Calculated properties

| Crystal | Space group | Case | Method | Remark | Surface energy σ [J/m²] |
|---|---|---|---|---|---|
| LaIr2SnSb | P4/nmm | (100) surface, 8.8 Å film | rev-vdW-DF2 | doubtful: it includes the strain energy of another functional's geometry | 1.02 |
| C2ScSe2Y3(11-20) surface | P3m1, trigonal | 9.1 Å film | HISS | doubtful: it includes the strain energy of another functional's geometry | 1.45 |
| C2CrSc2(001) surface | C2/m, monoclinic | 22.0 Å film | MACE-MPA-0 (machine-learned potential) | - | 2.10 |
| Ti4InGa | C2/m | (110) surface, 11.4 Å film | r²SCAN+SOC | - | 1.94 |
| AlGeSc(100) surface | P4/nmm, tetragonal | 3.9 Å film | r2SCAN | - | 1.27 |
| AuSbSn2(11-20) surface | R-3m, rhombohedral | 6.3 Å film | TM | doubtful: it includes the strain energy of another functional's geometry | 0.69 |
| SnZr2(101) surface | I4/mmm, tetragonal | 13.8 Å film | WC | doubtful: it includes the strain energy of another functional's geometry | 1.91 |
| Ge2Pd2Sr(100) surface | I4/mmm, tetragonal | 6.6 Å film | optB88-vdW | doubtful: it includes the strain energy of another functional's geometry | 1.01 |
| barium magnesium fluoride(010) surface | Cmc21, orthorhombic | 7.3 Å film | PBEsol | - | 0.31 |
| scheelite-type sodium perrhenate(101) surface | - | 9.8 Å film | MACE-MPA-0 (machine-learned potential) | - | 0.18 |
| CuPt3Y2(10-10) surface | P63/mmc, hexagonal | 9.4 Å film | HSE06 | doubtful: it includes the strain energy of another functional's geometry | 1.66 |
| Co2CsS2(101) surface | I4/mmm, tetragonal | 10.7 Å film | BLYP | doubtful: it includes the strain energy of another functional's geometry | 0.36 |